When the (010) surface of MgPbS2 [Pmmn] (8.5 Å film) is calculated with HSE06@PBE, the electron affinity is 3.0 eV.